compound & system & functional & total spin-up minus spin-down population of the B atoms [electrons] & total spin-up minus spin-down population of the Fe atoms [electrons] & total spin-up minus spin-down population of the N atoms [electrons] \\
\hline
c-BN & iron at the boron position ($\mathrm{Fe_{B}}$), charge state -1, spin state S = 2, symmetry close to D$_{2d}$ & DD-PBE0 on HSE06 geometries & 0.17 & 3.32 & 0.51 \\